HSE06+D3 predicts that N2H8ThW6S20Br14 (space group P-1) has a computed smallest direct gap of 2.96 eV, a computed SOC-corrected band gap of 2.89 eV, a calculated density of 4.61 g/cc and a decomposition energy ΔEd (compound minus competing phases) of 94 meV atom⁻¹.
r2SCAN predicts that PbAg2P2 (space group Cmcm) has a magnetic moment of 0.00 Bohr magnetons per atom.
G₀W₀@r2SCAN predicts that TlGa2B3O9 (space group P-62c) has a computed Eg^QP (G₀W₀) of 4.39 eV.
HSE06 gives Sr3Ge2As4 (space group C2/c) a computed band gap Eg of 1.33 eV.
HSE06 gives Be2TeSe (space group Pna21) a computed smallest direct gap of 3.44 eV, a calculated density of 4.76 g/cc and a decomposition energy ΔEd (compound minus competing phases) of 30 meV atom⁻¹.
DD-r2SCANH with spin-orbit coupling gives GaZn2SbN4 (space group P-3m1) a computed band gap Eg of 1.23 eV.
r2SCAN gives HfCd2PbO6 (space group P21/c) a decomposition energy ΔEd (compound minus competing phases) of 41 meV atom⁻¹.
r2SCAN predicts that Ir4GaAl3 (space group P4/mmm) has a formation energy per atom of -0.88 eV/atom.
an optimally tuned hybrid (PBE-based) gives SbI3Br2Cl6 (space group P-1) a tuned SR EXX fraction of 41.1 % and a spread Ω of the Wannier function used in the optimal tuning of 2.11 Å².
r2SCAN predicts that a (110)-oriented surface of CuGa2O6P (space group C2/m) has a surface energy per unit area of 0.76 J/m².
r2SCAN predicts that HfScC (space group Pnma) has a mean atomic volume of 16.8 A^3/atom.
r2SCAN predicts that the (130) surface of Y2NiSn6 (space group Cmmm) (no spin) has a surface energy per unit area of 0.84 J/m².
the study of doping limits (r2SCAN+rVV10, against HSE06's band edges) gives In3BiS6 (space group P21/m) an n-type doping limit below the conduction band minimum of 0.47 eV, a p-type doping limit relative to the valence band maximum of 0.87 eV and a higher of the two doping limits, each measured into the gap from its band edge of 0.87 eV.
r2SCAN predicts that the (210) surface of CaTeF6 (space group Fm-3m) has a surface energy per unit area of 0.32 J/m².
r2SCAN gives NiCoSi (space group Pnma) a calculated density of 7.58 g/cc, a decomposition energy ΔEd (compound minus competing phases) of 6 meV atom⁻¹, an E_coh of 5.10 eV/atom and a DOS(EF) of 0.53 per eV per atom.
r2SCAN+rVV10 gives Ba2As (space group R-3m) a calculated density of 3.84 g/cc, a decomposition energy ΔEd (compound minus competing phases) of 60 meV atom⁻¹, an E_coh of 3.59 eV/atom and a DOS(EF) of 0.26 per eV per atom.